HISS predicts that interstitial H in amorphous InGaZnO4 (cooled at 270 K/ps) (168-atom sample no. 5, Fermi level at the conduction band minimum, against ½H2) (remark: a learned potential made the glass; not checked against measurements) has a formation energy at the most stable site (charge +1) of -0.83 eV.
HSE06 gives a-SnO2 with interstitial H (156-atom supercell, sample 4, EF at the CBM, referenced to ½H2) (remark: a learned potential made the glass; not checked against measurements) a formation energy at the most stable site (charge +1) of -1.97 eV and a formation energy at the most stable site (charge -1, counting only the hydride at -1) of 0.44 eV.
r²SCAN gives interstitial H in amorphous Sn-Zn oxide (Sn:Zn = 1:1) (155-atom sample no. 2, Fermi level at the conduction band minimum, against ½H2) (remark: a learned potential made the glass; not checked against measurements; includes a lasting rearrangement of the glass) a formation energy at the most stable site (charge -1, as a hydroxyl beside two trapped electrons) of 0.11 eV.